Computed values

According to PBEsol, Si: silicon with 3 Ag and 1 H added, structure 278509 has an energy from the start of -0.31 eV. According to PBEsol, HfO2: monoclinic HfO2 with 1 Mg and 1 O added, in charge state +2, structure 8a713b has an energy from the start of -0.36 eV.